First-principles data

We ran HSEsol on a sheet of HfSe2 and found that its E_vac − E_VBM is 6.01 eV.
We ran DFT-PBEsol on a (110)-oriented ordered PbS0.25Se0.75 surface (P4/mmm, #123) (thickness t = 9.1 Å) and found that its E_vac − E_VBM is 4.40 eV.
We ran HSE06@PBE on a freestanding sheet of CdI2-type GeI2 (P-3m1, #164) (1-layer) and found that its E_vac − E_VBM is 6.25 eV.
We ran DFT-PBE on the (11-20) surface of InGaBi2 (P3m1) (4.7 Å film) and found that its E_vac − E_VBM is 4.59 eV.
We ran DFT-PBEsol on the (010) surface of Ta2O5 (Pmmn) (6.5 Å film) and found that its E_vac − E_VBM is 5.64 eV.
When a (100)-oriented Cd2 S2 Se1 Zn1 surface (I-4m2, #119) (thickness t = 8.1 Å) is calculated with r2SCAN+D4, the E_vac − E_VBM is 5.97 eV.
When a sheet of 2H-SnS2 (P-3m1) (2 layers) is calculated with DFT (r2SCAN), the E_vac − E_VBM is 7.09 eV. Experimentally, SnS2 (P-3m1) has an ionisation energy of 6.54 eV.
We ran PBE+D3 on a freestanding sheet of ordered In0.5Ga0.5Se (R3m, #160) (3-layer-thick film) (remark: doubtful) and found that its E_vac − E_VBM is 5.11 eV.
When the (101) surface of BaSrCl4 (P4/mmm) (16.3 Å film) is calculated with HSE06@PBE, the E_vac − E_VBM is 8.12 eV.
When a (100)-oriented Ge1 Si5 surface (Imm2, #44) (H-passivated thin film, t = 7.7 Å) is calculated with WC, the E_vac − E_VBM is 4.64 eV.
When a freestanding sheet of ordered Hf0.5Zr0.5Se2 (C2/m, #12) (1-layer) is calculated with optB88-vdW, the E_vac − E_VBM is 5.72 eV.
When a (010)-oriented chalcostibite-type CuSbSe2 surface (thickness t = 8.1 Å) is calculated with DFT-PBE, the E_vac − E_VBM is 4.91 eV. When CuSbSe2 (Pnma) is measured, the ionisation energy is 4.88 eV (hydrazine solution-processed film).
We ran rev-vdW-DF2 on the (110) surface of chalcopyrite LiInTe2 (I-42d) (11.5 Å film) and found that its E_vac − E_VBM is 5.75 eV.
When a freestanding sheet of 1T-HfS2 (1-layer) is calculated with DFT (r2SCAN), the E_vac − E_VBM is 6.67 eV.
We ran optB86b-vdW on a freestanding sheet of beta-GaSe (2-layer-thick film) and found that its E_vac − E_VBM is 5.64 eV. Measurements on GaSe (phase not stated) find an ionisation energy of 5.4 eV.
We ran PBEsol+D3(BJ) on a (11-20)-oriented wurtzite CdSe surface (thickness t = 6.4 Å) and found that its E_vac − E_VBM is 5.89 eV. Experiment gives CdSe (wurtzite, P63mc) an ionisation energy of 6.5 eV.